Q: What does r2SCAN+rVV10 give for cubic potassium bromoplatinate(1 1 1) (top layer KBr3, then Pt)?
A: The γ_surf is 0.16 J/m².

Q: What does r²SCAN give for triclinic NaPTeO5(0 0 1) [No. 2] (top layer O, then Na)?
A: The γ_surf is 0.52 J/m².

Task: estimate the r2SCAN+U result for cubic CrScF6(1 0 0) [No. 225] (top layer F, then ScCrF4).
Answer: γ_surf 0.85 J/m²

Task: estimate the r²SCAN result for the (10-11) surface of InGaO3 [R-3] (ending in O over Ga).
Answer: γ_surf 1.36 J/m²

Q: What does r²SCAN give for the (001) surface of YNi6Si6 [P-4b2] (ending in half a plane of Y over 2 Si)?
A: The γ_surf is 1.62 J/m².

Q: What does r²SCAN give for monoclinic YLiSiO4(1 2 -1) [No. 14] (top layer O, then O and 2 O)?
A: The γ_surf is 0.99 J/m².

Task: estimate the r²SCAN result for spinel magnesium indium oxide(1 1 0) (top layer a half layer of InO2, then MgInO2).
Answer: γ_surf 1.60 J/m²

Task: estimate the r²SCAN result for tetragonal Co2ErB2(1 0 1) [No. 139] (top layer a half layer of Er, then Co).
Answer: γ_surf 3.01 J/m²